Calculated properties

We ran HISS on Al6 As5 P1 (C2, No. 5) and found that its computed smallest direct gap is 2.402 eV and its hole mass (harmonic mean over directions) is 0.280 m_e.
When Al4 Cr3 Mn4 Mo4 W1 (P-43m, No. 215) is calculated with r2SCAN meta-GGA (remark: doubtful: the cell isn't fully relaxed), the magnetic moment is 0.6 μB/atom.
We ran SevenNet-l3i5 (machine-learned potential) on the Ge2 Pd1 Zr2(100) surface (P4/mbm, No. 127) (9.9 Å thick) and found that its surface energy is 1.5 J/m2.
We ran r2SCAN+rVV10 on B3 Co6 Ge1 Hf3 Si2 (Fmm2, No. 42) and found that its computed band gap is 0.0 eV.
We ran HSE06 hybrid DFT on Br1 Cl5 K1 Na2 Y1 (P1, No. 1) (remark: doubtful) and found that its hole mass (harmonic mean over directions) is 3.623 m_e.
We ran HSE06 hybrid DFT on a sheet of Mo1 Se1 Te3 V1 (C2/m, No. 12) (4 ML) and found that its density of states within about 0.2 eV of the Fermi level is 0.395 states/eV per atom.
When O2 V1 (Cmcm, No. 63) is calculated with PBEsol+DMFT, the largest lasting moment of a d shell in the paramagnet is 1.909 μB and the largest instantaneous moment of a d shell is 2.150 μB.
We ran r2SCAN meta-GGA on Ga substituting for Al (next to 5 Al, 4 Ni, 4 Ru and 1 Ti) in TiRu2NiAl2 (P4mm) (1 in 8) and found that its lattice constant a is 3.027 Å, its lattice constant c is 8.707 Å, its mean distance from the doped site to its 14 nearest neighbours is 2.741 Å and its change in volume per atom is 0.041 %.
When the (001) surface of SrMgGe3 (Cmcm) (6.1 Å film) is calculated with r2SCAN meta-GGA (remark: doubtful), the density of states within about 0.2 eV of the Fermi level is 0.363 states/eV per atom.
When the Au1 Pd3 Sn6(11-20) surface (R-3m, No. 166) (4.4 Å thick) is calculated with PET-OMAD-S (machine-learned potential), the surface energy is 0.7 J/m2.
When Ag1 Au3 Sn3 (R-3, No. 148) is calculated with HSE06 hybrid DFT, the computed band gap is 0.0 eV.
When a neutral hafnium-on-aluminum antisite defect (site 2 of 2) in Al2 Hf3 O12 Sr3 (R3, No. 146) (40 atoms per supercell) is calculated with r2SCAN+D3(BJ)-ATM, the computed widest gap near the Fermi level is 4.740 eV and the computed gap between filled and empty levels is 0.000 eV.
We ran r2SCAN+rVV10 on the Ge1 Pb4 Te5(110) surface (I4, No. 79) (14.2 Å thick) and found that its computed smallest direct gap is 1.324 eV.
We ran DD-r2SCANH on a neutral indium vacancy (site 2 of 3) in Al5 As7 In3 P1 (Pm, No. 6) (32 atoms per supercell) and found that its computed widest gap near the Fermi level is 1.243 eV and its computed gap between filled and empty levels is 0.000 eV.
We ran DFT (PBEsol) on a sheet of S2 Se2 Sn1 Zr1 (Pmn2$_{1}$, No. 31) (1L) and found that its electron affinity is 6.0 eV.
When the Ag1 Mg5 Sn4(110) surface (P4/mmm, No. 123) (4.7 Å thick) is calculated with r2SCAN meta-GGA, the surface energy is 0.5 J/m2.
When Al1 Mg3 Sc4 (P4/mmm, No. 123) is calculated with r2SCAN meta-GGA, the formation energy is -0.2 eV/atom.
We ran r2SCAN meta-GGA on the (100) surface of CsGaBr4 (Pnma) (12.2 Å film) and found that its surface energy is 0.1 J/m2.
When Mo2 Nb1 Te8 Ti1 (Pmm2, No. 25) is calculated with HSE06 hybrid DFT, the density of states within about 0.4 eV of the Fermi level is 0.389 states/eV per atom.
When a (010) film of Hf3 In2 Pd1 Pt2 Zn1 (approximately 13 Å in thickness, {10-10}-oriented in the parent hexagonal frame, thallium in place of the outermost indium) is calculated with r2SCAN meta-GGA, the work function is 4.2 eV.
When C4 Hf1 Nb1 Ti2 (Cm, No. 8) is calculated with SevenNet-0 (machine-learned potential), the bulk modulus is 261 GPa.
We ran MS-B86bl on bromine replacing tellurium (site 3 of 3) in Mo4 S2 Se3 Te3 (P1, No. 1) (1 out of 6) (remark: doubtful: it includes the strain energy of another functional's geometry) and found that its substitution energy is 1.0 eV.
When Al4 Pt1 Ru1 (R-3m, No. 166) is calculated with r2SCAN meta-GGA, the lattice constant a is 4.138 Å, the lattice constant c is 20.46 Å, the density is 6.635 g/cm³, the mean distance to the nearest neighbour is 2.517 Å and the shortest distance between two atoms is 2.502 Å.
When the (10-10) surface of MgVN2 (R-3m) (6.7 Å film) is calculated with r2SCAN+D3(BJ)-ATM, the electron affinity is 4.3 eV.
When aluminum replacing gallium (site 2 of 3) in Fe6 Ga6 Sc1 (C2/m, No. 12) (1 out of 12) is calculated with r2SCAN+rVV10, the density of states within about 0.4 eV of the Fermi level is 0.466 states/eV per atom, the spin polarisation near the Fermi level is 0.23 %, the net spin moment of the cell is 25.68 μB and the largest spin moment on one atom is 2.446 μB.
We ran HSE06 hybrid DFT on lithium replacing palladium (site 2 of 2) in Ag3 Ni1 Pd2 Sn2 (Pm, No. 6) (1 out of 8) and found that its density of states within about 0.4 eV of the Fermi level is 0.319 states/eV per atom.
We ran DFT (PBEsol) on the La4 O1 Zn2(001) surface (I4/mmm, No. 139) (21.8 Å thick) and found that its work function is 2.3 eV.
We ran HSE06 hybrid DFT on sulfur replacing arsenic (site 3 of 3) in As3 In8 P4 Sb1 (P3m1, No. 156) (1 out of 9) and found that its computed gap between filled and empty levels is 0.000 eV.
We ran DFT (PBEsol) on the Cr1 Ta2(001) surface (I4/mmm, No. 139) (14.5 Å thick) and found that its work function is 4.2 eV.
When a neutral aluminum-on-manganese antisite defect in Al1 Au2 Mn1 (P6$_{3}$/mmc, No. 194) (32-atom supercell, elemental reference states) is calculated with DFT (PBEsol), the formation energy is -0.8 eV.
When zinc replacing gallium in Ga1 Rh2 Sc4 (R-3m, No. 166) (1 out of 4) is calculated with r2SCAN meta-GGA, the lattice constant a is 4.590 Å, the lattice constant c is 21.98 Å, the mean distance from the doped site to its 14 nearest neighbours is 2.987 Å and the change in volume per atom is -0.110 %.
We ran DFT (PBEsol) on lead replacing copper in Cu1 La1 N4 Zr2 (P2$_{1}$/m, No. 11) (1 out of 4) and found that its substitution energy is 4.2 eV.